Simulation summary

Q: What does r2SCAN give for Sc2SbTe (10-10) (P63/mmc)?
A: The work function Φ is 3.9 eV.